Computed values

Crystal, Symmetry, Functional, net spin moment [Bohr magnetons per atom]
Ti2Co, I4/mcm, DFT-PBE, 0.00
RbAg3Te2, P-1, r2SCAN+rVV10, 0.00
InAsF6, R-3m, hybrid DFT (HSE06), 0.00
KNbWO6, Pmn21, DFT (r2SCAN), 0.00